Calculated properties

methylated amorphous SiO2 (a model of SiOCH), with 2.8 Si-CH3 and 1.4 OH per nm², carrying the product of O-H* + Ru(tmm)(CO)3 → O-Ru(CO)3(tmm·H)*, H2 adsorbed, 1.45 nm² of surface per supercell; transition-state theory on optB88-vdW//r²SCAN+rVV10 (remark: not checked against measurements; one patch of a glass that a learned potential made; the precursor's own reaction is doubtful; the slab may have a lower form); log10[k_des,mol (s⁻¹)] at 150 °C: 12.6; log10[k_des,mol (s⁻¹)] at 250 °C: 12.6; log10[k_des,mol (s⁻¹)] at 350 °C: 12.6; log10[k_des,mol (s⁻¹)] at 450 °C: 12.6